Crystal, Symmetry, Case, Theory, Remark, Result
"slab of Si0.5Ge0.5(100) with OH and H bonded to the Si and Ge atoms of each dimer, respectively, on alternating sides of the row", -, "etch step (*GeH)(*Si)2Si(OH) + HCl(g) → (*GeH)(*Si)2SiCl + H2O(g) (HCl replacing OH), at the Si that starts bonded to O at 1.66, Si at 2.35, Si at 2.36 and Ge at 2.47 Å, whose 1.66 Å bond breaks, 1.22 nm² cell", transition-state theory on HSE06-D3(BJ)//r²SCAN+rVV10 with a ωB97M-V cluster correction, r2SCAN+rVV10 missed its lab check on barriers; one random arrangement of the alloy, decadic logarithm of the barrier-crossing frequency per vacant site in s⁻¹ from the gas at 1 Torr and 25 °C -6.2; decadic logarithm of the barrier-crossing frequency per vacant site in s⁻¹ from the gas at 1 Torr and 250 °C -2.6; decadic logarithm of the barrier-crossing frequency per vacant site in s⁻¹ from the gas at 1 Torr and 600 °C -0.5; log base 10 of the per-second reaction rate constant of the adsorbed species at 25 °C -2.7; log base 10 of the per-second reaction rate constant of the adsorbed species at 250 °C 3.6; log base 10 of the per-second reaction rate constant of the adsorbed species at 600 °C 7.0
CHC(C)OH* → CHC(C)O* + H* on Ir(100), -, -, optB88-vdW//rev-vdW-DF2, not checked against measurements, ΔE_rxn (species adsorbed separately) -0.08 eV
aqueous-phase oxidation of Zn(OH)(H2O)2-SeH (a model cluster for ZnSe) with H2O2 at the Zn-Se bond, -, "3 further explicit waters, etchant at 1 mol/L, multistep oxidation", LC-ωPBE-D3(BJ)/SMD//B3LYP-D4, "this method missed its lab check; the metal has fewer neighbors than in many solids, so may react far more easily than its film; the metal may hold too few waters; ωB97M-V's barriers on metals are below measured ones", "overall free-energy barrier ΔG‡ (25 °C, largest climb from the reactants or any earlier minimum) 142.3 kJ/mol; common logarithm of the transition-state theory (TST) rate per bond per second in 1 molar etchant at 25 °C -12.1"
4H-SiC, "P63mc, no. 186", "complex of phosphorus incorporated on the carbon sublattice and a carbon self-interstitial, on the quasi-cubic site of C, net spin 1 μB at charge +2 and 0 μB at charge +1, in a metastable form at charge +1", HSE06, the pair isn't bound at some charges, ΔQ (+2/+1) 1.51 amu^½ Å; largest atomic displacement between the +2 and +1 charge states 0.33 Å
gas-phase conversion of Sn(CH3O)3Cl to Sn(CH3O)4 via protonolysis by CH3OH with release of HCl, -, -, ωB97M-V//ωB97X-D3(BJ), -, Eckart transmission coefficient for the highest-energy transition state at 100 °C 1; Eckart transmission coefficient for the highest-energy transition state at 200 °C 1; Eckart transmission coefficient for the highest-energy transition state at 300 °C 1; Eckart transmission coefficient for the highest-energy transition state at 400 °C 1
amorphous InGaO_x (In/Ga = 1/1), -, "Ga atom (with a share of the trapped electrons; neighbours O at 1.88, 1.90 and 1.94 Å; nearest metal In at 2.86 Å; 1.31 Å from the defect) at an O vacancy (charge 0; the missing O was bonded to 2 In and 2 Ga; nearest metals Ga at 1.3 Å, In at 1.9 Å, In at 2.2 Å, Ga at 2.6 Å and Ga at 3.6 Å)", LAK ΔSCF on r²SCAN geometries, not checked against measurements; a learned potential made the glass, "Ga 2p chemical shift in binding energy, referenced to the average of all Ga sites in the defect-free film -0.95 eV"
beta-Si3N4, -, "complex of aluminum incorporated on the silicon sublattice and hafnium incorporated on the silicon sublattice, charge 0, spin 1/2, about Cs symmetry, nucleus: N with 1 Si at 1.72 Å, 1 Al at 1.86 Å and 1 Hf at 2.02 Å, with the most spin", PBEsol on HSE06 geometries, -, a_iso(¹⁴N) 10.5 MHz; ¹⁴N anisotropic hyperfine constant b (A∥ = a + 2b) 22.5 MHz; e²Qq/h (¹⁴N) 3.23 MHz; local spin population from Voronoi analysis 0.470 electrons
reaction Co(iPr-dad)2* → Co(CH3CH(CH3)NCHCNCH(CH3)CH3)(iPr-dad)* + H* on Si-terminated CoSi2(111) precovered with 6.1 H per nm², -, "1.49 nm² cell, iPr-dad: 1,4-diisopropyl-1,4-diazabutadiene", harmonic transition-state theory on optB88-vdW//rev-vdW-DF2, "the same calculation in rev-vdW-DF2 missed its lab check on clean surfaces' barriers; any barrier to entering the layer is left out; may be too fast, as any rise to the separated fragments isn't counted", "log10 γ (reaction probability per gas-phase collision with the surface, no blocking by the layer, 300 °C) -3.6"